{"compound": "monoclinic W₂InAgO₈", "space_group": "C2/c", "system": "600 K", "method": "r²SCAN", "lattice thermal conductivity (kL) [W/(m K)]": 2.2, "isotopically pure lattice thermal conductivity [W/(m K)]": 2.2, "lattice thermal conductivity of a polycrystal with 100 nm grains [W/(m K)]": 1.9, "lattice thermal diffusivity [mm²/s]": 0.71, "isochoric heat capacity Cv [MJ/(m³ K)]": 3.05, "anharmonic phonon linewidth as a percentage of phonon frequency (weighted by heat capacity)": 4.4}
{"compound": "orthorhombic UCrSe₃", "space_group": "Pnma", "system": "600 K", "method": "r²SCAN", "lattice thermal conductivity (kL) [W/(m K)]": 0.64, "isotopically pure lattice thermal conductivity [W/(m K)]": 0.64, "lattice thermal conductivity of a polycrystal with 100 nm grains [W/(m K)]": 0.58, "lattice thermal diffusivity [mm²/s]": 0.35, "isochoric heat capacity Cv [MJ/(m³ K)]": 1.80, "anharmonic phonon linewidth as a percentage of phonon frequency (weighted by heat capacity)": 5.9}
{"compound": "tetragonal MnGe₂O₆", "space_group": "P4₂/mnm", "system": "300 K", "method": "r²SCAN+U", "κL along a [W/(m K)]": 33, "b-axis lattice thermal conductivity [W/(m K)]": 33, "lattice part of the thermal conductivity along c [W/(m K)]": 46}
{"compound": "monoclinic LaLiS₂", "space_group": "P2₁/c", "system": "300 K", "method": "r²SCAN", "lattice thermal conductivity (kL) [W/(m K)]": 1.6, "isotopically pure lattice thermal conductivity [W/(m K)]": 1.6, "lattice thermal conductivity of a polycrystal with 100 nm grains [W/(m K)]": 1.2, "lattice thermal diffusivity [mm²/s]": 0.95, "isochoric heat capacity Cv [MJ/(m³ K)]": 1.70, "anharmonic phonon linewidth as a percentage of phonon frequency (weighted by heat capacity)": 6.6}
{"compound": "FePdSbO6", "space_group": "P-31c", "system": "at 600 K", "method": "r²SCAN+U", "lattice thermal conductivity (kL) [W/(m K)]": 5.9, "isotopically pure lattice thermal conductivity [W/(m K)]": 5.9, "lattice thermal conductivity of a polycrystal with 100 nm grains [W/(m K)]": 4.6, "lattice thermal diffusivity [mm²/s]": 1.7, "isochoric heat capacity Cv [MJ/(m³ K)]": 3.49, "anharmonic phonon linewidth as a percentage of phonon frequency (weighted by heat capacity)": 2.0}
{"compound": "GdCrTeO6", "space_group": "P-31c", "system": "at 600 K", "method": "r²SCAN+U", "lattice thermal conductivity (kL) [W/(m K)]": 5.0, "isotopically pure lattice thermal conductivity [W/(m K)]": 5.1, "lattice thermal conductivity of a polycrystal with 100 nm grains [W/(m K)]": 4.0, "lattice thermal diffusivity [mm²/s]": 1.7, "isochoric heat capacity Cv [MJ/(m³ K)]": 3.02, "anharmonic phonon linewidth as a percentage of phonon frequency (weighted by heat capacity)": 1.8}
{"compound": "rhombohedral Cr₃Mg₂YS₈", "space_group": "R3̄m", "system": "300 K", "method": "r²SCAN", "lattice thermal conductivity (kL) [W/(m K)]": 12, "isotopically pure lattice thermal conductivity [W/(m K)]": 12, "lattice thermal conductivity of a polycrystal with 100 nm grains [W/(m K)]": 5.9, "lattice thermal diffusivity [mm²/s]": 6.4, "isochoric heat capacity Cv [MJ/(m³ K)]": 1.81, "anharmonic phonon linewidth as a percentage of phonon frequency (weighted by heat capacity)": 0.68}
{"compound": "monoclinic SnHgCu₂Te₂Se₂", "space_group": "C2", "system": "300 K", "method": "r²SCAN+rVV10", "κL along a [W/(m K)]": 1.6, "b-axis lattice thermal conductivity [W/(m K)]": 2.1, "lattice part of the thermal conductivity along c [W/(m K)]": 2.0}
{"compound": "monoclinic NiNb₂Se₂S₄", "space_group": "C2/m", "system": "300 K", "method": "r²SCAN+rVV10", "κL along a [W/(m K)]": 2.4, "b-axis lattice thermal conductivity [W/(m K)]": 32, "lattice part of the thermal conductivity along c [W/(m K)]": 11}
{"compound": "CoFeGe2O6", "space_group": "C2/c", "system": "at 600 K", "method": "r²SCAN+U", "κL along a [W/(m K)]": 3.5, "b-axis lattice thermal conductivity [W/(m K)]": 3.4, "lattice part of the thermal conductivity along c [W/(m K)]": 5.0}
{"compound": "trigonal PdLaSbO₆", "space_group": "P312", "system": "300 K", "method": "r²SCAN", "lattice thermal conductivity (kL) [W/(m K)]": 9.0, "isotopically pure lattice thermal conductivity [W/(m K)]": 9.0, "lattice thermal conductivity of a polycrystal with 100 nm grains [W/(m K)]": 6.1, "lattice thermal diffusivity [mm²/s]": 4.0, "isochoric heat capacity Cv [MJ/(m³ K)]": 2.26, "anharmonic phonon linewidth as a percentage of phonon frequency (weighted by heat capacity)": 0.84}
{"compound": "RbMnSb", "space_group": "P4/nmm", "system": "at 300 K", "method": "r²SCAN+rVV10", "κL along a [W/(m K)]": 4.4, "b-axis lattice thermal conductivity [W/(m K)]": 4.4, "lattice part of the thermal conductivity along c [W/(m K)]": 1.4}
{"compound": "ZrSe3", "space_group": "P21/m", "system": "at 600 K", "method": "r²SCAN+rVV10", "κL along a [W/(m K)]": 2.1, "b-axis lattice thermal conductivity [W/(m K)]": 3.6, "lattice part of the thermal conductivity along c [W/(m K)]": 0.52}
{"compound": "CaZrV2O8", "space_group": "I-4m2", "system": "at 600 K", "method": "r²SCAN", "κL along a [W/(m K)]": 2.7, "b-axis lattice thermal conductivity [W/(m K)]": 2.7, "lattice part of the thermal conductivity along c [W/(m K)]": 3.9}
{"compound": "monoclinic ZrHfS₄", "space_group": "C2/m", "system": "300 K", "method": "r²SCAN+rVV10", "lattice thermal conductivity (kL) [W/(m K)]": 8.3, "isotopically pure lattice thermal conductivity [W/(m K)]": 8.3, "lattice thermal conductivity of a polycrystal with 100 nm grains [W/(m K)]": 4.4, "lattice thermal diffusivity [mm²/s]": 5.1, "isochoric heat capacity Cv [MJ/(m³ K)]": 1.62, "anharmonic phonon linewidth as a percentage of phonon frequency (weighted by heat capacity)": 4.0}
{"compound": "triclinic VLiCl₄", "space_group": "P1̄", "system": "300 K", "method": "r²SCAN+U+rVV10", "κL along a [W/(m K)]": 6.2, "b-axis lattice thermal conductivity [W/(m K)]": 2.5, "lattice part of the thermal conductivity along c [W/(m K)]": 1.4}